Computed values

Q: What does r2SCAN meta-GGA give for YNpO4(OH)2 [P-1]?
A: The field gradient Vzz (Y) is -7.22 ×10²¹ V/m², the field gradient's asymmetry (Y) is 0.88, the field gradient Vzz (Np) is -63.9 ×10²¹ V/m², the field gradient's asymmetry (Np) is 0.38, the field gradient Vzz (H) is 4.04 ×10²¹ V/m² and the field gradient's asymmetry (H) is 0.05.

Task: estimate the r2SCAN+rVV10 result for PaFr3Se8 [I-42m].
Answer: field gradient Vzz (Pa) -20.9 ×10²¹ V/m² and field gradient's asymmetry (Pa) 0.00

Q: What does r2SCAN+U give for CeRbFr2Cl6 [Fm-3m]?
A: The field gradient Vzz (Fr) is 0.00 ×10²¹ V/m², the field gradient Vzz (Rb) is 0.00 ×10²¹ V/m², the field gradient Vzz (Ce) is 0.00 ×10²¹ V/m², the field gradient Vzz (Cl) is 0.97 ×10²¹ V/m², the field gradient's asymmetry (Cl) is 0.00 and the quadrupole coupling size (Cl) is 1.93 MHz.

Task: estimate the r2SCAN meta-GGA result for KBi(NO3)Cl3 [P21/c].
Answer: field gradient Vzz (K) -0.67 ×10²¹ V/m², field gradient's asymmetry (K) 0.63, quadrupole coupling size (K) 0.972 MHz, highest NQR line (K) 0.517 MHz, field gradient Vzz (Bi) -20.3 ×10²¹ V/m² and field gradient's asymmetry (Bi) 0.49

Task: estimate the r2SCAN meta-GGA result for Y2Co2Cu [C2/c].
Answer: field gradient Vzz (Cu) -4.95 ×10²¹ V/m², field gradient's asymmetry (Cu) 0.53, quadrupole coupling size (Cu) 26.3 MHz and highest NQR line (Cu) 13.8 MHz

Q: What does r2SCAN meta-GGA give for NbMgYBaO6 [P1]?
A: The field gradient Vzz (Ba) is -10.2 ×10²¹ V/m², the field gradient's asymmetry (Ba) is 0.22, the quadrupole coupling size (Ba) is 58.4 MHz, the highest NQR line (Ba) is 29.4 MHz, the field gradient Vzz (Y) is -4.59 ×10²¹ V/m² and the field gradient's asymmetry (Y) is 0.51.

Task: estimate the r2SCAN+U result for Li2CoCO7S [P2_1/m].
Answer: field gradient Vzz (Li) 0.154 ×10²¹ V/m², field gradient's asymmetry (Li) 0.79, quadrupole coupling size (Li) 0.149 MHz, highest NQR line (Li) 0.082 MHz, field gradient Vzz (Co) -9.79 ×10²¹ V/m² and field gradient's asymmetry (Co) 0.09

Task: estimate the r2SCAN meta-GGA result for TiMgCu2Se4 [I-42m].
Answer: field gradient Vzz (Cu) -0.59 ×10²¹ V/m², field gradient's asymmetry (Cu) 0.00, quadrupole coupling size (Cu) 3.15 MHz, highest NQR line (Cu) 1.57 MHz, field gradient Vzz (Mg) 0.40 ×10²¹ V/m² and field gradient's asymmetry (Mg) 0.00

Task: estimate the r2SCAN meta-GGA result for BiAg4Mg5 [P4/mmm].
Answer: field gradient Vzz (Bi) -16.3 ×10²¹ V/m², field gradient's asymmetry (Bi) 0.00, quadrupole coupling size (Bi) 167 MHz and highest NQR line (Bi) 27.8 MHz

Task: estimate the r2SCAN+rVV10 result for Bi2ZnK4 [C222_1].
Answer: field gradient Vzz (Zn) -13.7 ×10²¹ V/m², field gradient's asymmetry (Zn) 0.00, quadrupole coupling size (Zn) 40.4 MHz, highest NQR line (Zn) 12.1 MHz, field gradient Vzz (Bi) 26.4 ×10²¹ V/m² and field gradient's asymmetry (Bi) 0.27

Q: What does r2SCAN+rVV10 give for MgNaK2Br5 [Cmc2_1]?
A: The field gradient Vzz (Na) is 0.48 ×10²¹ V/m², the field gradient's asymmetry (Na) is 0.68, the quadrupole coupling size (Na) is 1.21 MHz, the highest NQR line (Na) is 0.652 MHz, the field gradient Vzz (Mg) is -0.65 ×10²¹ V/m² and the field gradient's asymmetry (Mg) is 0.23.

Q: What does r2SCAN meta-GGA give for GaZn2LaGe [P4/nmm]?
A: The field gradient Vzz (La) is 5.50 ×10²¹ V/m², the field gradient's asymmetry (La) is 0.00, the quadrupole coupling size (La) is 27.4 MHz, the highest NQR line (La) is 5.87 MHz, the field gradient Vzz (Ga) is -8.19 ×10²¹ V/m² and the field gradient's asymmetry (Ga) is 0.00.

Task: estimate the r2SCAN+rVV10 result for KTlBe2Cl6 [C2/c].
Answer: field gradient Vzz (Be) 0.97 ×10²¹ V/m², field gradient's asymmetry (Be) 0.07, quadrupole coupling size (Be) 1.25 MHz and highest NQR line (Be) 0.624 MHz

Task: estimate the r2SCAN meta-GGA result for AlMnW [I4mm].
Answer: field gradient Vzz (Al) -0.68 ×10²¹ V/m², field gradient's asymmetry (Al) 0.04, quadrupole coupling size (Al) 2.41 MHz and highest NQR line (Al) 0.723 MHz

Task: estimate the r2SCAN meta-GGA result for WCr4Ir [F-43m].
Answer: field gradient Vzz (W) -0.29 ×10²¹ V/m², field gradient's asymmetry (W) 0.00, field gradient Vzz (Cr) -2.07 ×10²¹ V/m², field gradient's asymmetry (Cr) 0.04, quadrupole coupling size (Cr) 7.51 MHz and highest NQR line (Cr) 3.76 MHz

Task: estimate the r2SCAN meta-GGA result for CoCrTa [Imma].
Answer: field gradient Vzz (Ta) -2.99 ×10²¹ V/m², field gradient's asymmetry (Ta) 0.18, quadrupole coupling size (Ta) 229 MHz, highest NQR line (Ta) 49.0 MHz, field gradient Vzz (Cr) -1.77 ×10²¹ V/m² and field gradient's asymmetry (Cr) 0.68

Task: estimate the r2SCAN+rVV10 result for Ba2GeSbTe5 [Cmc21].
Answer: field gradient Vzz (Ge) -4.35 ×10²¹ V/m², field gradient's asymmetry (Ge) 0.62, quadrupole coupling size (Ge) 20.6 MHz, highest NQR line (Ge) 3.33 MHz, field gradient Vzz (Sb) -10.0 ×10²¹ V/m² and field gradient's asymmetry (Sb) 0.62

Q: What does r2SCAN meta-GGA give for WNbTa2 [P4/mmm]?
A: The field gradient Vzz (Ta) is 11.4 ×10²¹ V/m², the field gradient's asymmetry (Ta) is 0.88, the quadrupole coupling size (Ta) is 874 MHz, the highest NQR line (Ta) is 172 MHz, the field gradient Vzz (Nb) is 0.28 ×10²¹ V/m² and the field gradient's asymmetry (Nb) is 0.00.

Q: What does r2SCAN+rVV10 give for C10H7Br5O [P-1]?
A: The field gradient Vzz (O) is -20.4 ×10²¹ V/m², the field gradient's asymmetry (O) is 0.81, the quadrupole coupling size (O) is 12.6 MHz and the highest NQR line (O) is 3.45 MHz.

Q: What does r2SCAN+rVV10 give for HgAuCs2Cl [P4/nmm]?
A: The field gradient Vzz (Cl) is -0.50 ×10²¹ V/m², the field gradient's asymmetry (Cl) is 0.00, the quadrupole coupling size (Cl) is 0.978 MHz and the highest NQR line (Cl) is 0.489 MHz.

Task: estimate the r2SCAN+rVV10 result for PaSr2Cs3Te6 [C2/m].
Answer: field gradient Vzz (Sr) 1.23 ×10²¹ V/m², field gradient's asymmetry (Sr) 0.39, quadrupole coupling size (Sr) 9.10 MHz, highest NQR line (Sr) 1.50 MHz, field gradient Vzz (Pa) -1.10 ×10²¹ V/m² and field gradient's asymmetry (Pa) 0.74

Q: What does r2SCAN meta-GGA give for ordered RhIn0.5Ga0.5 [P4/mmm]?
A: The field gradient Vzz (Ga) is -1.36 ×10²¹ V/m², the field gradient's asymmetry (Ga) is 0.00, the quadrupole coupling size (Ga) is 5.63 MHz and the highest NQR line (Ga) is 2.82 MHz.

Task: estimate the r2SCAN meta-GGA result for Y3Co4Si4 [I-43m].
Answer: field gradient Vzz (Y) -18.2 ×10²¹ V/m², field gradient's asymmetry (Y) 0.00, field gradient Vzz (Co) -0.14 ×10²¹ V/m², field gradient's asymmetry (Co) 0.00, quadrupole coupling size (Co) 1.41 MHz and highest NQR line (Co) 0.303 MHz

Task: estimate the r2SCAN meta-GGA result for Sc4Mg3In [R-3m].
Answer: field gradient Vzz (In) -0.37 ×10²¹ V/m², field gradient's asymmetry (In) 0.00, quadrupole coupling size (In) 6.85 MHz and highest NQR line (In) 1.14 MHz